Simulation summary

PBEsol gives Mg2Cd2SiGeO8 [Imm2] a calculated density of 5.393 g/cm^3, a ⟨dNN⟩ of 1.852 Å, an a-axis length of 5.902 Å, a lattice parameter b of 6.158 Å, a c lattice constant of 8.507 Å and a mean Cd-site bond distance (CN = 6) of 2.258 Å.
PBE predicts that Ge5Si2C [P3m1] (+1.5% uniaxial strain along [11-20]) (remark: doubtful) has a mean density of states in a window of roughly ±0.2 eV centred on EF of 0.063 states/eV per atom.